Calculated properties

Calculations on the transition state for diffusion of N into the Ru(10-11) surface (the most weakly bound atom of an adsorbed layer of 4.5 N atoms/nm² (3 per cell), with the others left on the surface, between its most stable site up to 2.15 Å deep and that 2.15 to 4.3 Å deep) with rev-vdW-DF2 yield a vertical position of N above the clean surface's outermost atoms of -2.92 Å, a nearest N–Ru separation of 1.84 Å, a distance d_N–N to the nearest neighbouring N of the overlayer of 4.02 Å and a QTAIM charge of N of -0.92 e.